| Compound | Space group | System | Functional | Remark | Result |
|---|---|---|---|---|---|
| α-cristobalite SiO2(101) with 4.9 single silanols per nm² | - | C atom (in C3H10HfNO2; bonded to 3 H and N) of the adsorbed product of the step O-Hf(NEtMe)2(OH)* + H2O → O-Hf(NEtMe)(OH)2* + HNEtMe (earlier: Hf(NEtMe)4 binds at O-H and loses NEtMe as HNEtMe, then H2O replaces the grafted group's NEtMe with OH, releasing HNEtMe), coverage 0.61 per nm² | r²SCAN ΔSCF on r²SCAN+rVV10 geometries | not checked against measurements; the product may have lower forms | carbon 1s core-level shift (CLS) from the C site with 3 H and one N as nearest neighbours in an isolated Hf(NEtMe)4 molecule 0.52 eV; C 1s binding energy shift excluding final-state screening, with respect to C bonded to 3 H and N in gas-phase TEMAHf 0.83 eV; ΔBE_final-state(C 1s) relative to C bonded to 3 H and N in TEMAHf(g) -0.31 eV |
| amorphous InGaZnO4 | - | O atom (bonded to 1 In, 1 Ga and 1 Zn; 3.19 Å from the defect) at interstitial H (charge -1; as H on metal; nearest metals In at 1.8 Å, In at 2.0 Å, Ga at 3.0 Å, Ga at 3.0 Å and In at 3.1 Å) | HSE06 on r²SCAN geometries | such values missed their lab check; a learned potential made the glass; usually not the lowest form at this charge; includes a lasting rearrangement of the glass | oxygen-17 quadrupolar coupling C_Q 4.06 MHz |
| amorphous multicomponent oxide with In, Ga and Zn cations in a mole ratio of 3:1:1 | - | In atom (neighbours O at 2.06, 2.08, 2.12, 2.12 and 2.62 Å; nearest metal Zn at 3.00 Å; 2.59 Å from the defect) at an O vacancy (charge +2; the missing O was bonded to 2 In and 1 Zn; nearest metals In at 2.6 Å, In at 2.6 Å, Zn at 2.9 Å, Ga at 3.1 Å and In at 3.5 Å) | DFT (r2SCAN) | not checked against measurements; a learned potential made the glass; includes a lasting rearrangement of the glass; without the cell's charged background, about 0.2 eV higher per unit of positive charge; with the core hole its sign may differ | In 1s binding energy shift in the initial-state approximation, relative to the In mean in the pristine film 0.17 eV; initial-state indium 1s core-electron binding energy minus that of the same atom without the defect 0.39 eV |
| polar orthorhombic (Pca21) HfO2 with La on 6.25% of the cation sites and Mo on 3.12% of the cation sites | - | stress-free, one quasi-random Hf29La2MoO64 cell, uniform polarization reversal with the polar and spacer layers swapping roles | DFT-LDA | not checked against measurements | total energy change on polarization reversal with the dopant configuration frozen 3.2 meV per formula unit; ferroelectric polarization Ps along c, half of the total reversal 2P_s 55.0 μC/cm2 |
| Ni2Si | #62 | O_i | r²SCAN + defect scattering theory | not checked against measurements | Δρ0,avg/c in the dilute limit 23.3 μΩ cm per at.%; specific residual resistivity along the a axis (dilute limit) 22.6 μΩ cm per at.%; residual resistivity increase per at.% of defects along [010], dilute limit 21.9 μΩ cm per at.%; out-of-plane (c-axis) residual resistivity per at.%, dilute limit 25.5 μΩ cm per at.% |
| a-MgSiO3 | - | reaction Si-O + H2O → Si-OH + H-O of one molecule with one Si-O bond, at one 1.71 Å bond picked for a low product, with the attacked Si bonded to 4 O, and the leaving O to 2 Si and 1 Mg at angles of 112° and 112° to the bond | r²SCAN+rVV10 | this method missed its lab check on reaction energies; a learned potential made the glass; other bonds change too; the search is unsure in glasses with a metal; counted from a lower form of the glass | reaction free energy (25 °C, 1 bar of each gas) -0.40 eV; reaction free energy (400 °C, 1 bar of each gas) 0.25 eV; reaction free energy (900 °C, 1 bar of each gas) 1.07 eV |
| aqueous cleavage of the Si-O bond of SiF-O at a corner of the cube Si8O12, whose other corners bear H (a cluster model of SiO2) by H3PO4 | - | 3 further explicit waters, etchant at 1 mol/L, associative path | ωB97M-V/C-PCM//B3LYP-D4 | this method missed its lab check | overall free-energy barrier ΔG‡ (25 °C, largest climb from the reactants or any earlier minimum) 84.3 kJ mol⁻¹; log₁₀(k_TST/s⁻¹) per bond (25 °C, [etchant] = 1 M) -2.0 |
| Y-doped tetragonal (P42/nmc) ZrO2 with Y on 6.25% of cation sites and compensating vacancies on 1.56% of O sites | - | clamped to the polar phase's (111) plane at +2% biaxial strain, in its own lowest orientation, one quasi-random Zr30Y2O63 cell | DFT (PBEsol) | the same calculation in r2SCAN+rVV10 missed its lab check; the tetragonal cell is distorted, and is tetragonal only on average | relative energy with respect to the ferroelectric Pca2_1 film -10.2 meV per formula unit |
| adsorbate reaction SiCl* + H* ⟶ HCl* + Si* on the (111) surface of molybdenum | - | - | r²SCAN+rVV10//rev-vdW-DF2 | the same calculation in rev-vdW-DF2 missed its lab check; probably too high; only an estimate, as no saddle converged; a reactant or product has no intact minimum | activation barrier with respect to the separately adsorbed reactants 1.44 eV |
| amorphous In-Ga oxide (In:Ga = 1:1) | - | O atom (bonded to 3 In and 1 Ga; 2.75 Å from the defect) at interstitial H (charge -1; as H on metal; nearest metals Ga at 1.7 Å, Ga at 2.2 Å, In at 2.3 Å, In at 2.9 Å and Ga at 3.1 Å) | LAK on r²SCAN geometries | such values missed their lab check; a learned potential made the glass; usually not the lowest form at this charge; includes a lasting rearrangement of the glass | oxygen-17 quadrupolar coupling C_Q -2.63 MHz |
| H-terminated Si(110) (one H per top Si atom) with 2.4 H per nm² replaced by F | - | 1.25 nm² cell | r²SCAN+rVV10 | this method missed its lab check on level shifts | Ev of the slab's upper half relative to E_vac -5.23 eV; LUMO level of the upper half of the slab relative to vacuum -4.01 eV |
| amorphous multicomponent oxide with In, Ga and Zn cations in a mole ratio of 1:3:6 | - | O atom (bonded to 4 Zn; 3.05 Å from the defect) at an O vacancy holding one H (charge +1; as H on metal; the missing O was bonded to 1 In, 1 Ga and 2 Zn; nearest metals Ga at 1.9 Å, Zn at 2.0 Å, Zn at 2.4 Å, In at 2.8 Å and Zn at 3.6 Å) | DFT (r2SCAN) | not checked against measurements; a learned potential made the glass; without the cell's charged background, about 0.2 eV higher per unit of positive charge; with the core hole its sign may differ | O 1s binding energy shift in the initial-state approximation, relative to the O mean in the pristine film 0.47 eV; initial-state oxygen 1s core-electron binding energy minus that of the same atom without the defect 0.30 eV |
| 2H-WSe2 | - | Ru_W | hybrid DFT (HSE06) | a lower state may be missing | lower end of the stable charge-state range -1 e |
| monoclinic HfO2 | - | V_O-F_O, on the O site with 4 Hf neighbours at a mean 2.20 Å and the O site with 3 Hf neighbours at a mean 2.08 Å, net spin 0 μB at charge -1 and 1 μB at charge -2 | DFT (r2SCAN) | a lower electronic state was found; one charge would lose its carrier to a band; such values missed their lab check | Franck–Condon shift dFC in charge state -1, from the geometry of charge state -2 0.67 eV; Huang–Rhys factor S for relaxation in charge state -1 from the geometry of charge state -2 19; effective vibrational quantum ħΩ at charge -1 along the generalized coordinate Q between charge states -1 and -2 25 meV; effective vibrational quantum ħΩ at charge -2 along the generalized coordinate Q between charge states -1 and -2 22 meV |
| gas-phase reaction e + W(CO)2(PH3) → PH3⁺ + W(CO)2 + 2e | - | - | B2GP-PLYP-D3(BJ)//ωB97X-D3(BJ) | not checked against measurements | thermochemical threshold at 0 K 12.00 eV |
| amorphous multicomponent oxide with In, Ga and Zn cations in a mole ratio of 1:4:1 | - | O atom (bonded to 3 Ga; 2.95 Å from the defect) at an O vacancy holding one H (charge -1; as H on metal; the missing O was bonded to 3 Ga; nearest metals Ga at 1.8 Å, Ga at 2.0 Å, Ga at 2.3 Å, In at 2.8 Å and Ga at 2.9 Å) | DFT (r2SCAN) | not checked against measurements; a learned potential made the glass; metals trap two of the electrons, and in HSE06 such forms are almost never as stable as charge +1; includes a lasting rearrangement of the glass; without the cell's charged background, about 0.2 eV higher per unit of positive charge; with the core hole its sign may differ | O 1s binding energy shift in the initial-state approximation, relative to the O mean in the pristine film 0.14 eV; initial-state oxygen 1s core-electron binding energy minus that of the same atom without the defect 0.19 eV |